Calculated properties

compound, symmetry, functional, remark, energy of mixing from LiF and NaF in the Fm-3m structure [meV/atom]
Na3LiF4, Pm-3m, r2SCAN, doubtful: the cell and its end members may not have kept one structure, 51.98